Computed values

| formula | symmetry | case | functional | remark | result |
|---|---|---|---|---|---|
| LaNiB2 | Amm2 | - | GGA-PBEsol | - | density of states within about 0.4 eV of the Fermi level 0.587 states/eV per atom; shear modulus (Hill average) 48.79 GPa; Young's modulus (Hill average) 129.2 GPa; highest zone-centre vibration of the computed cell 999.0 cm⁻¹; Poisson's ratio (Hill average) 0.324; longitudinal speed of sound in a polycrystal 5.554 km/s |
| Ta | Im-3m | - | HSE | - | density of states within about 0.4 eV of the Fermi level 1.102 states/eV per atom |
| Sc4HfNbCo6 | I4/mmm | - | r²SCAN | - | density of states within about 0.4 eV of the Fermi level 0.418 states/eV per atom; spin polarisation near the Fermi level 51.75 %; largest spin moment on one atom 1.250 μB |
| Ti4RuIrSi4 | C2/m | - | GGA-PBEsol | - | density of states within about 0.4 eV of the Fermi level 0.725 states/eV per atom; shear modulus (Hill average) 97.46 GPa; Young's modulus (Hill average) 249.3 GPa; highest zone-centre vibration of the computed cell 516.5 cm⁻¹; energy of mixing from Ti2IrSi2 and Ti2RuSi2 in the Immm structure -0.677 meV/atom; Poisson's ratio (Hill average) 0.279 |
| Ca2Ag8ZnHg | P-6m2 | using the Sr2Ag8ZnHg cell parameters | HSE | - | density of states within about 0.4 eV of the Fermi level 0.327 states/eV per atom |
| B2 ScPt | Pm-3m | - | GGA-PBEsol | - | density of states within about 0.4 eV of the Fermi level 0.642 states/eV per atom; shear modulus (Hill average) 44.58 GPa; Young's modulus (Hill average) 121.8 GPa; highest zone-centre vibration of the computed cell 232.1 cm⁻¹; Poisson's ratio (Hill average) 0.366; longitudinal speed of sound in a polycrystal 4.287 km/s |
| AlSi5Mo2Ru4 | I4/mmm | - | r²SCAN | - | density of states within about 0.4 eV of the Fermi level 0.502 states/eV per atom |
| Sc4PAsBi2 | P2/m | - | HSE | - | density of states within about 0.4 eV of the Fermi level 0.173 states/eV per atom; shear modulus (Hill average) 46.96 GPa; Young's modulus (Hill average) 117.8 GPa; highest zone-centre vibration of the computed cell 280.2 cm⁻¹; Poisson's ratio (Hill average) 0.254; longitudinal speed of sound in a polycrystal 4.732 km/s |
| In2Sc2Ni | Fmmm | - | r2SCAN+rVV10 | - | density of states within about 0.4 eV of the Fermi level 0.712 states/eV per atom |
| AlB2-type NbB2 | P6/mmm | - | GGA-PBEsol | - | density of states within about 0.4 eV of the Fermi level 0.339 states/eV per atom |
| SrAuZn2Si | Fmm2 | - | DFT-LDA | - | density of states within about 0.4 eV of the Fermi level 0.315 states/eV per atom; energy of mixing from SrAuZn3 and SrAuSi3 in the I4mm structure -78.50 meV/atom |
| Ta2GaAl | C2 | - | r²SCAN | - | density of states within about 0.4 eV of the Fermi level 0.418 states/eV per atom; highest zone-centre vibration of the computed cell 361.8 cm⁻¹ |
| HfGeSe4 | I4_1/a | under uniaxial strain of +1.2% in the [100] direction | SCAN+rVV10 | - | density of states within about 0.4 eV of the Fermi level 0.249 states/eV per atom |
| Nb4Se7S | P3m1 | - | rVV10 | - | density of states within about 0.4 eV of the Fermi level 0.580 states/eV per atom; shear modulus (Hill average) 26.65 GPa; Young's modulus (Hill average) 66.21 GPa; highest zone-centre vibration of the computed cell 320.2 cm⁻¹; energy of mixing from NbSe2 and NbS2 in the P-3m1 structure 0.540 meV/atom; Poisson's ratio (Hill average) 0.242 |
| Ga2SbTe2Se2 | Cm | - | GGA-PBEsol | - | density of states within about 0.4 eV of the Fermi level 0.429 states/eV per atom; highest zone-centre vibration of the computed cell 251.4 cm⁻¹ |
| SnZr3STe7 | P3m1 | -1.2% biaxial strain in the (0001) plane | MS-PBEl | - | density of states within about 0.4 eV of the Fermi level 0.313 states/eV per atom |
| Ru4Al3Ga | Im-3m | - | r²SCAN | - | density of states within about 0.4 eV of the Fermi level 0.748 states/eV per atom; shear modulus (Hill average) 115.0 GPa; Young's modulus (Hill average) 294.7 GPa; highest zone-centre vibration of the computed cell 354.3 cm⁻¹; energy of mixing from RuAl and RuGa in the Pm-3m structure -4.367 meV/atom; Poisson's ratio (Hill average) 0.281 |
| Rh8CoNi | P2/m | - | AM05 | - | density of states within about 0.4 eV of the Fermi level 1.389 states/eV per atom; spin polarisation near the Fermi level -8.23 %; largest spin moment on one atom 1.745 μB |
| ScZn2 | Fd-3m | - | r2SCAN+D3(BJ)-ATM | - | density of states within about 0.4 eV of the Fermi level 0.765 states/eV per atom; Drude plasma energy (mean over directions) 4.497 eV; resistivity times mean free path, ρλ (mean over directions) 11.13 10⁻¹⁶ Ω m²; energy relative to the P6/mmm structure 16.55 meV/atom |
| CrWPt10 | I4/mmm | - | HISS | - | density of states within about 0.4 eV of the Fermi level 0.514 states/eV per atom; spin polarisation near the Fermi level -28.34 %; largest spin moment on one atom 3.138 μB |
| Mn2Fe4Al3In3 | I4/mmm | - | HSE | doubtful: it relaxed to a cell whose proportions differ from the given one's by over 8% | density of states within about 0.4 eV of the Fermi level 0.302 states/eV per atom; spin polarisation near the Fermi level -8.65 %; largest spin moment on one atom 4.291 μB |
| Si5C | P-6m2 | - | MVS | - | density of states within about 0.4 eV of the Fermi level 0.092 states/eV per atom |
| Pt2SnPdSe8 | P-1 | - | DFT-LDA | - | density of states within about 0.4 eV of the Fermi level 0.241 states/eV per atom |
| ZrV5C6 | P4/mmm | - | WC | - | density of states within about 0.4 eV of the Fermi level 0.554 states/eV per atom |
| Hf3ZrTi2Au3Cu3 | Cmm2 | under uniaxial strain of +1.2% in the [001] direction | HISS | - | density of states within about 0.4 eV of the Fermi level 0.407 states/eV per atom; energy relative to the unstrained cell 1.104 meV/atom; uniaxial stress, positive in tension 1.582 GPa |
| SiTe2 | Fd-3m | - | LDA (VWN) | doubtful | density of states within about 0.4 eV of the Fermi level 0.622 states/eV per atom |
| Zr4GeSi | I422 | - | HSE | - | density of states within about 0.4 eV of the Fermi level 0.423 states/eV per atom; highest zone-centre vibration of the computed cell 325.1 cm⁻¹ |
| InGaSb | P6_3/mmc | - | WC | - | density of states within about 0.4 eV of the Fermi level 0.392 states/eV per atom |
| RuPtO4 | Cmmm | - | r2SCAN+SOC | - | density of states within about 0.4 eV of the Fermi level 0.379 states/eV per atom; largest spin moment on one atom 0.817 μB; largest orbital moment on one atom, in size 0.045 μB |
| Ba3Sc2ZrO9 | P-3m1 | ε_biax = +4.5% in the (11-20) plane | r²SCAN | - | density of states within about 0.4 eV of the Fermi level 0.790 states/eV per atom; energy relative to the unstrained cell 41.11 meV/atom; mean in-plane stress, positive in tension 9.141 GPa |
| Mg4Cu3AgSb4 | P-43m | - | r²SCAN | - | density of states within about 0.4 eV of the Fermi level 0.095 states/eV per atom; shear modulus (Hill average) 38.18 GPa; Young's modulus (Hill average) 97.51 GPa; highest zone-centre vibration of the computed cell 226.7 cm⁻¹; energy of mixing from MgAgSb and MgCuSb in the F-43m structure 5.630 meV/atom; Poisson's ratio (Hill average) 0.277 |
| Sn4Ge3Si3 | R3m | - | rev-vdW-DF2 | - | density of states within about 0.4 eV of the Fermi level 0.142 states/eV per atom |